Calculated properties

When a ferroelectric o-phase (Pca21) Hf0.5Zr0.5O2 (001) layer between two grounded O-terminated RuO2 (100) contacts (8 cation planes thick, ordered alloy, rutile RuO2 strained to fit the film, abrupt single-domain model, polarization counted from cubic fluorite, with 1/2 O removed and 1/2 N added for each outermost cation at its top interface, polarized away from the top interface) is calculated with PBEsol on r2SCAN+rVV10 geometries (remark: not checked against measurements; an electrode reconstructed; sensitive to spin), the out-of-plane electric field in the film (negative if it opposes the polarization) is -5.0 MV/cm.
When a wurtzite Al0.67Sc0.33N(0001) film sandwiched between Ti-terminated TiN(111) electrodes under short-circuit conditions (8 cation planes thick, ordered alloy with zigzag chains of the rarer cation, rock-salt TiN strained to fit the film, single domain, with Ga in place of all the outermost cations at its top interface, polarized toward the top interface) is calculated with PBEsol on r2SCAN+rVV10 geometries (remark: not checked against measurements; the electrode is strained by up to 5.6%; an interface reacted), the out-of-plane electric field in the film (negative if it opposes the polarization) is 0.4 MV/cm.
When a shorted capacitor of monoclinic (P21/c) ZrO2 (001) between O-ended RuO2(100) electrodes (8 cation planes thick, clamped to the polar phase's lattice, twofold axis a along the polar phase's long axis, rutile RuO2 strained to fit the film, abrupt single-domain model) is calculated with PBEsol on r2SCAN+rVV10 geometries (remark: not checked against measurements; an electrode reconstructed), the out-of-plane electric field in the film (magnitude) is 0.0 MV/cm.
When a metal-ferroelectric-metal stack of (001)-oriented P4mm BaTiO3 and Au(001) electrodes at zero bias (film thickness 17 cation layers, ending in TiO2, Au (fcc) electrodes matched to the film's in-plane lattice, ideal abrupt monodomain model) is calculated with PBEsol in Quantum ESPRESSO on r2SCAN+rVV10 geometries (remark: not checked against measurements; sensitive to the k-mesh; carriers spilled into the film in r2SCAN+rVV10, so barriers and fields reflect a pinned band edge, not the interface), the out-of-plane electric field in the film (negative if it opposes the polarization) is -0.4 MV/cm.
We ran RPBE on r2SCAN+rVV10 geometries on the short-circuited Ru/wz-AlN/Ru heterostructure with all layers (0001)-oriented (8 cation planes thick, hcp Ru strained to fit the film, abrupt single-domain model, with 1/3 N removed for each outermost cation at its top interface, polarized toward the top interface) (remark: not checked against measurements; a band edge may be pinned at the Fermi level) and found that its out-of-plane electric field in the film (negative if it opposes the polarization) is -13.0 MV/cm.
We ran RPBE on r2SCAN+rVV10 geometries on a ferroelectric o-phase (Pca21) Hf0.5Zr0.5O2 (001) layer between two grounded O-terminated IrO2 (100) contacts (8 cation planes thick, ordered alloy, rutile IrO2 strained to fit the film, abrupt single-domain model, polarization counted from cubic fluorite, with 1 O removed for each outermost cation at its top interface, polarized toward the top interface) (remark: not checked against measurements; some inner layers became tetragonal or distorted; an electrode reconstructed) and found that its out-of-plane electric field in the film (negative if it opposes the polarization) is -9.9 MV/cm.
When a shorted capacitor of polar (Pca21) HfO2 (111) between Re(0001) electrodes (6 cation planes thick, hcp Re strained to fit the film, abrupt single-domain model, polarization counted from cubic fluorite) is calculated with RPBE on r2SCAN+rVV10 geometries (remark: not checked against measurements), the out-of-plane electric field in the film (negative if it opposes the polarization) is 1.3 MV/cm.
We ran PBEsol on r2SCAN+rVV10 geometries on an MFM capacitor at 0 V (ferroelectric: Pca21 HfO2 (001), both electrodes: Co-terminated CoSi2 (001)) (8 cation layers thick, fluorite-type CoSi2 strained to match the film, abrupt interfaces, single domain, polarization relative to cubic fluorite) (remark: not checked against measurements; the electrode is strained by up to 5.6%) and found that its out-of-plane electric field in the film (negative if it opposes the polarization) is 8.7 MV/cm.
We ran r2SCAN+rVV10 on a short-circuited Ag(111)/ZrO2(001)/Ag(111) capacitor with a polar Pca2_1 film (single-domain film of 8 cation layers, sharp interfaces, fcc Ag electrodes strained to the film lattice, P relative to cubic fluorite) (remark: not checked against measurements; the electrode is strained by up to 5.3%) and found that its out-of-plane electric field in the film (negative if it opposes the polarization) is 0.1 MV/cm.
We ran r2SCAN+rVV10 on a shorted capacitor of polar (Pca21) HfO2 (111) between Ru(0001) electrodes (6 cation planes thick, hcp Ru strained to fit the film, abrupt single-domain model, polarization counted from cubic fluorite, with 1/2 O added for each outermost cation at its top interface, polarized toward the top interface) (remark: not checked against measurements) and found that its out-of-plane electric field in the film (negative if it opposes the polarization) is 3.9 MV/cm.
We ran PBEsol on r2SCAN+rVV10 geometries on a short-circuited Mo(110)/Hf0.5Zr0.5O2(001)/Mo(110) capacitor with a polar Pca2_1 film (8 cation planes thick, ordered alloy, bcc Mo strained to fit the film, abrupt single-domain model, polarization counted from cubic fluorite, with Mg in place of all the outermost cations and 1 O removed for each outermost cation at its top interface, polarized away from the top interface) (remark: not checked against measurements; the film became distorted at an interface) and found that its out-of-plane electric field in the film (negative if it opposes the polarization) is -6.2 MV/cm.
We ran TASK on r2SCAN+rVV10 geometries on a ferroelectric o-phase (Pca21) Hf0.5Zr0.5O2 (001) layer between two grounded Ti-terminated TiN (111) contacts (8 cation planes thick, ordered alloy, rock-salt TiN strained to fit the film, abrupt single-domain model, polarization counted from cubic fluorite, with Hf in place of all the outermost cations at its top interface, polarized away from the top interface) (remark: not checked against measurements; the film became distorted at an interface) and found that its out-of-plane electric field in the film (negative if it opposes the polarization) is -3.1 MV/cm.